{"formula": "GeSi15", "sg": "Cm", "case": "neutral Si vacancy (site 12 of 15), 48-atom cell, Si-rich", "xc": "r2SCAN", "remark": "doubtful", "defect formation enthalpy ΔH_f [eV]": 3.0}
{"formula": "SnGe4C", "sg": "P3m1", "case": "neutral germanium-site vacancy (V_Ge) (next to 4 Ge), 24-atom cell, from the pure elements", "xc": "PET-OMat-S (machine-learned potential)", "defect formation enthalpy ΔH_f [eV]": -0.1}
{"formula": "TaYBe2Si2", "sg": "P-3m1", "case": "neutral tantalum-site vacancy (V_Ta), 24-atom cell, from the pure elements", "xc": "vdW-DF", "remark": "doubtful: it includes the strain energy of another functional's geometry", "defect formation enthalpy ΔH_f [eV]": 2.3}
{"formula": "WSnS2TeSe", "sg": "P3m1", "case": "neutral selenium-site vacancy (V_Se), 24-atom cell, from the pure elements", "xc": "rVV10", "defect formation enthalpy ΔH_f [eV]": 0.1}
{"formula": "SnSiGe2", "sg": "P-4m2", "case": "neutral silicon-site vacancy (V_Si), 32-atom cell, from the pure elements", "xc": "BLYP", "remark": "doubtful: it includes the strain energy of another functional's geometry", "defect formation enthalpy ΔH_f [eV]": 1.3}
{"formula": "WZ AlAs", "case": "neutral arsenic-site vacancy (V_As), 36-atom cell, Al-rich", "xc": "LDA", "defect formation enthalpy ΔH_f [eV]": 3.0}
{"formula": "Al3AuHf2", "sg": "R-3m", "case": "neutral aluminum-site vacancy (V_Al), 24-atom cell, from the pure elements", "xc": "PBE", "remark": "doubtful: it includes the strain energy of another functional's geometry", "defect formation enthalpy ΔH_f [eV]": 2.1}
{"formula": "ZnCd2S3", "sg": "Imm2", "case": "neutral cadmium-site vacancy (V_Cd), 30-atom cell, from the pure elements", "xc": "vdW-DF-cx", "remark": "doubtful: it includes the strain energy of another functional's geometry", "defect formation enthalpy ΔH_f [eV]": 3.9}
{"formula": "PbCsBr3", "sg": "I4/mcm", "case": "neutral bromine-site vacancy (V_Br) (6-fold site), 30-atom cell, from the pure elements", "xc": "PBEsol", "remark": "doubtful: it includes the strain energy of another functional's geometry", "defect formation enthalpy ΔH_f [eV]": 3.1}
{"formula": "Ge3Si", "sg": "P3m1", "case": "neutral germanium-site vacancy (V_Ge) (site 5 of 6), 32-atom cell, Si-rich", "xc": "MACE-MPA-0 (machine-learned potential)", "defect formation enthalpy ΔH_f [eV]": 1.8}
{"formula": "Al2NiRu", "sg": "P4/mmm", "case": "neutral nickel-site vacancy (V_Ni), under -3% of biaxial strain in the (001) plane, 32-atom cell, from the pure elements", "xc": "PBEsol", "defect formation enthalpy ΔH_f [eV]": 1.3}
{"formula": "ZrMoS4", "sg": "P-6m2", "case": "neutral Mo-on-S antisite (next to 3 Mo), 24-atom cell, from the pure elements", "xc": "PBE", "remark": "doubtful: it includes the strain energy of another functional's geometry", "defect formation enthalpy ΔH_f [eV]": 3.6}
{"formula": "In2GeSiO7", "sg": "Cm", "case": "neutral lithium at an interstitial site (Li_i), 33-atom cell, from the pure elements", "xc": "SevenNet-l3i5 (machine-learned potential)", "defect formation enthalpy ΔH_f [eV]": -1.2}
{"formula": "TiZrHf2N4", "sg": "Pmm2", "case": "neutral hafnium-site vacancy (V_Hf) (site 1 of 2), 32-atom cell, from the pure elements", "xc": "PET-OMat-S (machine-learned potential)", "defect formation enthalpy ΔH_f [eV]": 2.5}
{"formula": "MoW", "sg": "C2/m", "case": "neutral tungsten-site vacancy (V_W) (next to 2 Mo and 6 W), 24-atom cell, Mo-rich", "xc": "PET-OMat-S (machine-learned potential)", "defect formation enthalpy ΔH_f [eV]": 3.3}
{"formula": "WNbS4", "sg": "P-6m2", "case": "neutral tungsten-site vacancy (V_W), 24-atom cell, from the pure elements", "xc": "PBE+D3(BJ)", "defect formation enthalpy ΔH_f [eV]": 6.3}